[r²SCAN+rVV10] Ag₃BaIn₃ (Pmmn): net magnetization = 0.0 Bohr magnetons per atom